- ScZrPt4 (space group F-43m, No. 216): GGA-PBEsol mean atomic volume 17 Å^3/atom
- Pt4Pd (space group C2/m, No. 12), biaxial ε∥ = +1%, (001) plane: GGA-PBE mean atomic volume 16 Å^3/atom
- β-Si3N4 (space group P63/m, No. 176), biaxial ε∥ = +2%, (0001) plane: CHGNet 0.3.0 (machine-learned potential) energy relative to the unstrained structure 11.00 meV atom⁻¹, average in-plane stress (tensile positive) 7.917 GPa
- RuAl2 (space group I4/mmm, No. 139), uniaxially strained by -1% along [100]: GGA-PBEsol energy relative to the unstrained structure 1.202 meV atom⁻¹, uniaxial stress (tension positive) -2.576 GPa